First-principles data

PdGeSe3 (C2/m) | LDA (remark: doubtful: it includes the strain energy of another functional's geometry) | E_form -0.25 eV/atom
Sr2Cu (I4/mmm), (100) surface, 9.5 Å film | HSE06 | calculated band gap Eg 0.00 eV
trigonal Sn2TeS6 (P-31m, no. 162), freestanding sheet, 2-layer slab | revTPSS | EA 4.90 eV
NaSe (P63/mmc), (11-20) surface, 9.3 Å film | r2SCAN | surface energy 0.39 J m-2
tetragonal Ca-Ga-Al compound CaGa3Al(100) surface (I4mm, no. 107), film thickness 6.5 Å | r2SCAN | electron work function 4.08 eV
trigonal Ti2C (titanium carbide) (P-3m1, no. 164), (11-20) slab, film thickness 9.1 Å | r²SCAN+rVV10 | surface energy 3.02 J m-2
tetragonal Mg5Se4Te(100) surface (I-4m2, no. 119), film thickness 8.6 Å | HSE06 | surface energy 0.43 J m-2
trigonal Hf3Ti2Se9Te (P3m1, no. 156), neutral Hf vacancy (V_Hf) (site 1 of 3), 45-atom cell, chemical potentials of the pure elements | LDA (remark: doubtful: it includes the strain energy of another functional's geometry) | energy of formation 7.12 eV
tetragonal LaCoGeN (P4/nmm, no. 129), neutral O interstitial (O_i), simulation box of 32 atoms | PBEsol | density of states N(E) averaged over approximately EF ± 0.4 eV 0.423 states/eV per atom
orthorhombic Ti-Ni compound TiNi5(010) surface (Cmmm, no. 65), film thickness 15.8 Å | r2SCAN | mean nearest-neighbour (NN) spacing 2.462 Å | vertical distance between the film's topmost and bottommost nuclei 14.03 Å | closest atom–atom distance 2.438 Å
tetragonal Rh-Ni-Ga compound Rh2NiGa3 (P4/mmm, no. 123), neutral Rh vacancy (V_Rh), simulation box of 24 atoms | HSEsol | density of states N(E) averaged over approximately EF ± 0.4 eV 0.307 states/eV per atom
tetragonal CrTi2ZrN4 (chromium titanium zirconium nitride) (P4/mmm, no. 123), Nb-on-Zr substitution (Nb_Zr), sublattice concentration 1/4 | HSE06 (remark: doubtful) | total magnetic moment per cell 6.901 μ_B